Calculated properties

| formula | symmetry | case | functional | remark | result |
|---|---|---|---|---|---|
| Mg₂B₂₄C | P4̄n2 | carbon monovacancy | r²SCAN with HSE06 band edges | - | ZPL (h⁺ capture at q = -2) 2.16 eV; lattice relaxation energy for hole capture by the -2 charge state 0.34 eV; average vibrational quantum for hole capture by a center of charge -2 65 meV; peak photon energy emitted if hole capture by the -2 charge state is radiative 1.82 eV; photoluminescence linewidth at room temperature for recombination of a valence-band hole with the defect in charge state -2 0.38 eV |
| SrMgP3O2N5 | P21/c | F on O's site, site 4e at 0.28 0.55 0.45 | r²SCAN with HSE06 band edges | - | ZPL position for electron capture by a center of charge 0 2.84 eV; relaxation energy for electron capture in charge state 0 1.39 eV; mean phonon energy ħω for electron capture at q = 0 82 meV; Huang–Rhys factor S (lower bound, electron capture, q = 0) 16.8; classical electron capture barrier for charge state 0 0.38 eV; PL peak position for radiative electron capture by the 0 charge state 1.45 eV |
| Mg₄ZnO₅ | C2/m | magnesium self-interstitial | r²SCAN with HSE06 band edges | further charges may be stable | ZPL (h⁺ capture at q = +1) 3.81 eV |
| wolframite-type scandium niobate | - | antisite niobium on the scandium sublattice | r²SCAN with HSE06 band edges | - | ZPL (h⁺ capture at q = +1) 3.96 eV; lattice relaxation energy for hole capture by the +1 charge state 0.71 eV; average vibrational quantum for hole capture by a center of charge +1 87 meV; lower-bound Huang-Rhys factor for capture of a hole by the defect with charge +1 8.2; classical NMP hole-capture barrier (initial charge state +1) 3.74 eV; peak photon energy emitted if hole capture by the +1 charge state is radiative 3.26 eV |
| zinc-blende AlP | F-43m | Al on P's site | r²SCAN with HSE06 band edges | - | ZPL position for electron capture by a center of charge +1 1.31 eV; relaxation energy for electron capture in charge state +1 0.38 eV; mean phonon energy ħω for electron capture at q = +1 38 meV; PL peak position for radiative electron capture by the +1 charge state 0.92 eV; emission bandwidth at room temperature for electron capture by a center of charge +1 0.36 eV |
| RbBaScSi3O9 | P21/c | O vacancy, site 4e at 0.1 0.71 0.0 | r²SCAN with HSE06 band edges | further charges may be stable | ZPL (h⁺ capture at q = 0) 3.36 eV |
| 4H-aluminum nitride | P6₃mc | cobalt on the aluminum site, site 2b at 1/3 2/3 0.25 | r²SCAN with HSE06 band edges | - | ZPL (h⁺ capture at q = -1) 2.67 eV; lattice relaxation energy for hole capture by the -1 charge state 0.54 eV; average vibrational quantum for hole capture by a center of charge -1 86 meV; peak photon energy emitted if hole capture by the -1 charge state is radiative 2.13 eV; photoluminescence linewidth at room temperature for recombination of a valence-band hole with the defect in charge state -1 0.53 eV |
| orthorhombic bismuth tantalate | - | tungsten on the tantalum site | r²SCAN with HSE06 band edges | further charges may be stable | ZPL (h⁺ capture at q = 0) 3.69 eV; lattice relaxation energy for hole capture by the 0 charge state 0.85 eV; average vibrational quantum for hole capture by a center of charge 0 81 meV; lower-bound Huang-Rhys factor for capture of a hole by the defect with charge 0 10.4; classical NMP hole-capture barrier (initial charge state 0) 2.39 eV; peak photon energy emitted if hole capture by the 0 charge state is radiative 2.85 eV |
| Lu₂WO₆ | P2₁2₁2₁ | antisite tungsten on the lutetium sublattice, site 4a at 0.01 0.1 0.47 | r²SCAN with HSE06 band edges | further charges may be stable | ZPL (h⁺ capture at q = +2) 3.36 eV; lattice relaxation energy for hole capture by the +2 charge state 0.85 eV; average vibrational quantum for hole capture by a center of charge +2 76 meV; lower-bound Huang-Rhys factor for capture of a hole by the defect with charge +2 11.2; classical NMP hole-capture barrier (initial charge state +2) 1.85 eV; peak photon energy emitted if hole capture by the +2 charge state is radiative 2.51 eV |
| CaB4S7 | Pmn21 | interstitial B | r²SCAN with HSE06 band edges | further charges may be stable | ZPL position for electron capture by a center of charge 0 1.92 eV; relaxation energy for electron capture in charge state 0 0.31 eV; mean phonon energy ħω for electron capture at q = 0 63 meV; PL peak position for radiative electron capture by the 0 charge state 1.61 eV; emission bandwidth at room temperature for electron capture by a center of charge 0 0.36 eV |
| pyrochlore-type lanthanum zirconate | - | zirconium self-interstitial | r²SCAN with HSE06 band edges | further charges may be stable | ZPL (h⁺ capture at q = +2) 3.86 eV |
| c-silicon | - | tellurium at a substitutional site | hybrid DFT (HSE06) | further charges may be stable | ZPL (h⁺ capture at q = +1) 0.67 eV; lattice relaxation energy for hole capture by the +1 charge state 0.09 eV; average vibrational quantum for hole capture by a center of charge +1 46 meV; peak photon energy emitted if hole capture by the +1 charge state is radiative 0.58 eV; photoluminescence linewidth at room temperature for recombination of a valence-band hole with the defect in charge state +1 0.18 eV |
| tetragonal LaVO4 | I41/amd | V on La's site | r²SCAN with HSE06 band edges | - | ZPL (h⁺ capture at q = 0) 2.70 eV |
| ZrSnF₆ | P2/c | niobium on the zirconium site | r²SCAN+rVV10 with HSE06 band edges | - | ZPL (h⁺ capture at q = 0) 2.74 eV; lattice relaxation energy for hole capture by the 0 charge state 1.30 eV; average vibrational quantum for hole capture by a center of charge 0 56 meV; lower-bound Huang-Rhys factor for capture of a hole by the defect with charge 0 23.1; classical NMP hole-capture barrier (initial charge state 0) 0.40 eV; peak photon energy emitted if hole capture by the 0 charge state is radiative 1.44 eV |
| CuNb3O8 | P21/c | Nb on Cu's site | r²SCAN with HSE06 band edges | - | ZPL (h⁺ capture at q = +3) 1.07 eV |
| 3R-YCuO₂ | - | antisite copper on the yttrium sublattice | r²SCAN with HSE06 band edges | - | ZPL position for electron capture by a center of charge -1 2.04 eV |
| kermesite (antimony oxysulfide) | P1̄ | tin on the antimony site, site 2i at 0.33 0.85 0.59 | r²SCAN+rVV10 with HSE06 band edges | further charges may be stable | ZPL position for electron capture by a center of charge 0 1.22 eV; relaxation energy for electron capture in charge state 0 0.59 eV; mean phonon energy ħω for electron capture at q = 0 28 meV; Huang–Rhys factor S (lower bound, electron capture, q = 0) 21.5; classical electron capture barrier for charge state 0 0.16 eV; PL peak position for radiative electron capture by the 0 charge state 0.62 eV |
| Bi₃Al₅O₁₂ | Ia3̄d | tin on the bismuth site | r²SCAN with HSE06 band edges | - | ZPL (h⁺ capture at q = -1) 2.18 eV; lattice relaxation energy for hole capture by the -1 charge state 1.12 eV; average vibrational quantum for hole capture by a center of charge -1 53 meV; lower-bound Huang-Rhys factor for capture of a hole by the defect with charge -1 21.2; classical NMP hole-capture barrier (initial charge state -1) 0.25 eV; peak photon energy emitted if hole capture by the -1 charge state is radiative 1.06 eV |
| monoclinic fergusonite lutetium niobate | - | tungsten on the niobium site | r²SCAN with HSE06 band edges | - | ZPL (h⁺ capture at q = 0) 4.01 eV |
| Mg₂BrCl₃ | R3̄m | bromine self-interstitial | r²SCAN+rVV10 with HSE06 band edges | - | ZPL position for electron capture by a center of charge 0 3.89 eV; relaxation energy for electron capture in charge state 0 1.47 eV; mean phonon energy ħω for electron capture at q = 0 36 meV; classical electron capture barrier for charge state 0 1.00 eV; PL peak position for radiative electron capture by the 0 charge state 2.42 eV; emission bandwidth at room temperature for electron capture by a center of charge 0 0.70 eV |
| scheelite-type strontium tungstate | - | tungsten self-interstitial | r²SCAN with HSE06 band edges | further charges may be stable | ZPL position for electron capture by a center of charge +3 3.47 eV; relaxation energy for electron capture in charge state +3 0.95 eV; mean phonon energy ħω for electron capture at q = +3 48 meV; Huang–Rhys factor S (lower bound, electron capture, q = +3) 19.6; classical electron capture barrier for charge state +3 1.68 eV; PL peak position for radiative electron capture by the +3 charge state 2.52 eV |
| Rb₂Na₃ReO₆ | C2/m | rubidium self-interstitial | r²SCAN with HSE06 band edges | further charges may be stable | ZPL (h⁺ capture at q = 0) 2.54 eV; lattice relaxation energy for hole capture by the 0 charge state 0.74 eV; average vibrational quantum for hole capture by a center of charge 0 75 meV; lower-bound Huang-Rhys factor for capture of a hole by the defect with charge 0 9.8; classical NMP hole-capture barrier (initial charge state 0) 1.10 eV; peak photon energy emitted if hole capture by the 0 charge state is radiative 1.80 eV |
| LiCuO | I4/mmm | lithium self-interstitial | r²SCAN with HSE06 band edges | further charges may be stable | ZPL (h⁺ capture at q = 0) 1.16 eV; lattice relaxation energy for hole capture by the 0 charge state 0.20 eV; average vibrational quantum for hole capture by a center of charge 0 59 meV; peak photon energy emitted if hole capture by the 0 charge state is radiative 0.96 eV; photoluminescence linewidth at room temperature for recombination of a valence-band hole with the defect in charge state 0 0.28 eV |
| zirconium tungsten phosphate (Zr₂WO₄(PO₄)₂) | Pbcn | antisite tungsten on the zirconium sublattice | r²SCAN with HSE06 band edges | - | ZPL (h⁺ capture at q = +1) 2.78 eV; lattice relaxation energy for hole capture by the +1 charge state 0.94 eV; average vibrational quantum for hole capture by a center of charge +1 108 meV; lower-bound Huang-Rhys factor for capture of a hole by the defect with charge +1 8.7; classical NMP hole-capture barrier (initial charge state +1) 0.90 eV; peak photon energy emitted if hole capture by the +1 charge state is radiative 1.84 eV |